Calculated properties

formula & space group & case & method & result \\
\hline
Fe$_2$O$_3$ (ferric oxide) & - & (100) film, roughly 10 Å in thickness, outermost Fe sites occupied by V & PBEsol & mean NN distance 1.849 Å; vertical height h between the lowest and highest atoms 10.56 Å; shortest interatomic distance between a substituted site and the remainder of the film 1.761 Å \\
cubic CaCu$_3$Sn$_4$O$_{12}$ & Im$\bar{3}$ & neutral Sn-site vacancy, simulation box of 40 atoms & r2SCAN & total magnetic moment per cell 2 μB; largest local spin magnetic moment μ$_{spin}$ 0.244 μB \\
tetragonal Pd$_5$SnTe$_2$ & I4/mmm & sheet, thickness of 2 layers & rev-vdW-DF2 & work function Φ 4.5 eV \\
ScCu5Ga7 & Cm & - & r²SCAN+SOC & average DOS within approximately ±0.4 eV of the Fermi level 0.246 states/eV per atom \\
TiMn2Al & P4/mmm & neutral Al vacancy, 32-atom cell, from the pure elements & PET-OMat-S (machine-learned potential) & E$_{form}$ 3.3 eV \\
Hf2Zr6ON & Fm-3m & - & r2SCAN & mass per unit volume 8.280 g/cc; mean NN distance 2.451 Å; lattice parameter along the a axis 9.084 Å; O–neighbour distance averaged over the 6 closest atoms 2.284 Å; N–neighbour distance averaged over the 6 closest atoms 2.257 Å \\
MgCdZn$_4$O$_6$ & - & (100) film, ~13 Å thick ({001} of the parent tetragonal lattice), outermost Zn replaced by Sn & r2SCAN & computed band gap 1.4 eV \\
tetragonal ScIr$_2$In & P4/mmm & Ag at the Ir position, substituted fraction x = 1/16 & r2SCAN & average DOS within approximately ±0.4 eV of the Fermi level 0.278 states/eV per atom \\
rhombohedral Nb$_3$N$_2$ & R$\bar{3}$c & neutral interstitial H, 40-atom supercell, Nb-rich conditions & PBEsol & E$_{form}$ -0.1 eV \\
hexagonal Sc$_6$ZnTe$_2$ & P$\bar{6}$2m & - & HISS & computed band gap 0.0 eV \\
hexagonal Hf$_3$Co$_2$Li$_3$ & P$\bar{6}$2m & - & OFR2 & average DOS within approximately ±0.4 eV of the Fermi level 0.724 states/eV per atom \\
tetragonal Sn$_5$Ge$_7$ & P$\bar{4}$m2 & Ga at the Ge position (site 4 of 4), substituted fraction x = 1/14 & r²SCAN+SOC & average DOS within approximately ±0.4 eV of the Fermi level 0.135 states/eV per atom \\